DFT results

FeGe(OH)₆ [P1, triclinic] by revTPSS -> net magnetic moment μ 0.0 Bohr magnetons per atom